{"formula": "rhombohedral MnGeF4", "sg": "R-3m, rhombohedral", "xc": "r2SCAN+rVV10", "GH [GPa]": 26.79, "VRH-averaged elastic modulus E [GPa]": 74.22, "maximum spin magnetic moment on a single atom [μB]": 4.500, "νH": 0.385}
{"formula": "cubic NdCuO3 (neodymium copper oxide)", "sg": "Pm-3m, cubic", "xc": "SevenNet-0 (machine-learned potential)", "GH [GPa]": 82.31, "VRH-averaged elastic modulus E [GPa]": 215.7, "single-crystal elastic constant C11 [GPa]": 313.8, "single-crystal elastic constant C12 [GPa]": 127.7, "single-crystal elastic constant C44 [GPa]": 75.83, "νH": 0.310}
{"formula": "hexagonal Hg3S2Se", "sg": "P63mc, hexagonal", "xc": "Stillinger-Weber (force field)", "GH [GPa]": 22.21, "VRH-averaged elastic modulus E [GPa]": 59.56, "single-crystal elastic constant C11 [GPa]": 93.91, "single-crystal elastic constant C12 [GPa]": 49.16, "single-crystal elastic constant C13 [GPa]": 44.28, "single-crystal elastic constant C33 [GPa]": 97.91}
{"formula": "tetragonal Ti5Co3 intermetallic", "sg": "P4/mmm, tetragonal", "xc": "PET-OMat-S (machine-learned potential)", "GH [GPa]": 57.92, "VRH-averaged elastic modulus E [GPa]": 153.2, "single-crystal elastic constant C11 [GPa]": 228.0, "single-crystal elastic constant C12 [GPa]": 114.1, "single-crystal elastic constant C13 [GPa]": 105.3, "single-crystal elastic constant C33 [GPa]": 197.0}
{"formula": "tetragonal Al4CN2O", "sg": "I-42m, tetragonal", "xc": "PBEsol", "GH [GPa]": 99.02, "VRH-averaged elastic modulus E [GPa]": 251.1, "single-crystal elastic constant C11 [GPa]": 240.0, "single-crystal elastic constant C12 [GPa]": 153.6, "single-crystal elastic constant C13 [GPa]": 139.7}
{"formula": "tetragonal Fe2Ir5Ni2Si (iron iridium nickel silicide)", "sg": "P4/mmm, tetragonal", "xc": "PET-OMat-S (machine-learned potential)", "GH [GPa]": 109.2, "VRH-averaged elastic modulus E [GPa]": 279.4, "single-crystal elastic constant C11 [GPa]": 366.9, "single-crystal elastic constant C12 [GPa]": 82.89, "single-crystal elastic constant C13 [GPa]": 176.0, "single-crystal elastic constant C33 [GPa]": 303.5}
{"formula": "rhombohedral YBO3", "sg": "R-3c, rhombohedral", "xc": "SevenNet-l3i5 (machine-learned potential)", "GH [GPa]": 53.59, "VRH-averaged elastic modulus E [GPa]": 142.1, "single-crystal elastic constant C11 [GPa]": 245.6, "single-crystal elastic constant C12 [GPa]": 113.2, "single-crystal elastic constant C13 [GPa]": 97.81, "single-crystal elastic constant C33 [GPa]": 156.3}
{"formula": "orthorhombic NbAg3S2Se2", "sg": "Cmm2, orthorhombic", "xc": "PET-OMat-S (machine-learned potential)", "GH [GPa]": 13.24, "VRH-averaged elastic modulus E [GPa]": 33.41, "νH": 0.262, "longitudinal wave velocity of the polycrystalline aggregate [km/s]": 2.999, "vt (polycrystal) [km/s]": 1.704, "elastic-constant Debye temperature TD [K]": 183.4}
{"formula": "rhombohedral ScSbLa2O6", "sg": "R3, rhombohedral", "xc": "MACE-MPA-0 (machine-learned potential)", "GH [GPa]": 19.82, "VRH-averaged elastic modulus E [GPa]": 55.23, "single-crystal elastic constant C11 [GPa]": 140.4, "single-crystal elastic constant C12 [GPa]": 78.52, "single-crystal elastic constant C13 [GPa]": 57.62, "single-crystal elastic constant C33 [GPa]": 115.0}
{"formula": "trigonal Cs2NaTa3O9 (cesium sodium tantalum oxide)", "sg": "P-3m1, trigonal", "xc": "PBEsol", "GH [GPa]": 121.7, "VRH-averaged elastic modulus E [GPa]": 302.7, "single-crystal elastic constant C11 [GPa]": 359.4, "single-crystal elastic constant C12 [GPa]": 110.4, "single-crystal elastic constant C13 [GPa]": 125.6}
{"formula": "trigonal Zn2Mg2Se3Te", "sg": "P3m1, trigonal", "xc": "PET-OMat-S (machine-learned potential)", "GH [GPa]": 18.14, "VRH-averaged elastic modulus E [GPa]": 47.97, "single-crystal elastic constant C11 [GPa]": 68.90, "single-crystal elastic constant C12 [GPa]": 33.36, "single-crystal elastic constant C13 [GPa]": 29.05, "single-crystal elastic constant C33 [GPa]": 85.32}
{"formula": "NaAlSe2", "sg": "I-42d", "xc": "PET-MAD-S 1.6 (machine-learned potential)", "GH [GPa]": 7.71, "VRH-averaged elastic modulus E [GPa]": 21.34, "single-crystal elastic constant C11 [GPa]": 66.06, "single-crystal elastic constant C12 [GPa]": 22.67, "single-crystal elastic constant C13 [GPa]": 26.81, "single-crystal elastic constant C33 [GPa]": 26.97}
{"formula": "rhombohedral CaCu2Al intermetallic", "sg": "R-3m, rhombohedral", "case": "constrained to the BaCu2Al lattice", "xc": "SevenNet-l3i5 (machine-learned potential)", "GH [GPa]": 14.48, "VRH-averaged elastic modulus E [GPa]": 36.59, "single-crystal elastic constant C11 [GPa]": 90.30, "single-crystal elastic constant C12 [GPa]": 31.63, "single-crystal elastic constant C13 [GPa]": 2.56, "single-crystal elastic constant C33 [GPa]": 28.04}
{"formula": "tetragonal CaTa2O6 (calcium tantalum oxide)", "sg": "P4/mmm, tetragonal", "case": "constrained to the SrTa2O6 lattice", "xc": "r2SCAN", "GH [GPa]": 99.25, "VRH-averaged elastic modulus E [GPa]": 255.5, "single-crystal elastic constant C11 [GPa]": 427.1, "single-crystal elastic constant C12 [GPa]": 56.67, "single-crystal elastic constant C13 [GPa]": 104.4}
{"formula": "rhombohedral SnSb3 (tin antimonide)", "sg": "R-3m, rhombohedral", "xc": "SevenNet-0 (machine-learned potential)", "GH [GPa]": 17.87, "VRH-averaged elastic modulus E [GPa]": 45.14, "single-crystal elastic constant C11 [GPa]": 61.10, "single-crystal elastic constant C12 [GPa]": 19.04, "single-crystal elastic constant C13 [GPa]": 21.39, "single-crystal elastic constant C33 [GPa]": 42.74}
{"formula": "Pb2Mg2SSe3", "sg": "P4mm", "xc": "PBEsol", "GH [GPa]": 26.73, "VRH-averaged elastic modulus E [GPa]": 69.02, "single-crystal elastic constant C11 [GPa]": 94.28, "single-crystal elastic constant C12 [GPa]": 47.07, "single-crystal elastic constant C13 [GPa]": 22.57}
{"formula": "Al4NPAs2", "sg": "P-4m2", "xc": "GFN1-xTB (tight binding)", "GH [GPa]": 28.77, "VRH-averaged elastic modulus E [GPa]": 75.77, "single-crystal elastic constant C11 [GPa]": 131.7, "single-crystal elastic constant C12 [GPa]": 38.05, "single-crystal elastic constant C13 [GPa]": 51.93, "single-crystal elastic constant C33 [GPa]": 82.92}
{"formula": "BaYAlO4", "sg": "I4mm", "xc": "PBEsol", "GH [GPa]": 74.55, "VRH-averaged elastic modulus E [GPa]": 186.1, "single-crystal elastic constant C11 [GPa]": 237.7, "single-crystal elastic constant C12 [GPa]": 113.3, "single-crystal elastic constant C13 [GPa]": 77.55}
{"formula": "orthorhombic Pd3Au2AgPb2 intermetallic", "sg": "Amm2, orthorhombic", "xc": "PET-OMat-S (machine-learned potential)", "GH [GPa]": 12.76, "VRH-averaged elastic modulus E [GPa]": 36.54, "νH": 0.432, "longitudinal wave velocity of the polycrystalline aggregate [km/s]": 2.817, "vt (polycrystal) [km/s]": 0.976, "elastic-constant Debye temperature TD [K]": 123.5}
{"formula": "Ba2RuZnN", "sg": "P4/mmm", "xc": "SevenNet-0 (machine-learned potential)", "GH [GPa]": 17.38, "VRH-averaged elastic modulus E [GPa]": 46.26, "single-crystal elastic constant C11 [GPa]": 56.16, "single-crystal elastic constant C12 [GPa]": 20.71, "single-crystal elastic constant C13 [GPa]": 29.36, "single-crystal elastic constant C33 [GPa]": 207.4}
{"formula": "trigonal Sc2Hf3N4 (scandium hafnium nitride)", "sg": "P-3m1, trigonal", "xc": "PET-OMat-S (machine-learned potential)", "GH [GPa]": 124.1, "VRH-averaged elastic modulus E [GPa]": 306.2, "single-crystal elastic constant C11 [GPa]": 377.3, "single-crystal elastic constant C12 [GPa]": 93.32, "single-crystal elastic constant C13 [GPa]": 103.6, "single-crystal elastic constant C33 [GPa]": 369.0}
{"formula": "tetragonal Cu7Pb intermetallic", "sg": "I4/mmm, tetragonal", "case": "constrained to the Fe7Pb lattice", "xc": "EAM (force field)", "GH [GPa]": 14.09, "VRH-averaged elastic modulus E [GPa]": 40.86, "single-crystal elastic constant C11 [GPa]": 191.6, "single-crystal elastic constant C12 [GPa]": 80.65, "single-crystal elastic constant C13 [GPa]": 139.5, "single-crystal elastic constant C33 [GPa]": 148.4}
{"formula": "triclinic GeSeTe", "sg": "P1, triclinic", "xc": "rev-vdW-DF2", "GH [GPa]": 12.05, "VRH-averaged elastic modulus E [GPa]": 30.93, "νH": 0.283}
{"formula": "orthorhombic Nb2CoAl3 intermetallic", "sg": "Cmmm, orthorhombic", "xc": "MACE-MPA-0 (machine-learned potential)", "GH [GPa]": 54.73, "VRH-averaged elastic modulus E [GPa]": 147.7, "νH": 0.349, "longitudinal wave velocity of the polycrystalline aggregate [km/s]": 6.346, "vt (polycrystal) [km/s]": 3.055, "elastic-constant Debye temperature TD [K]": 411.2}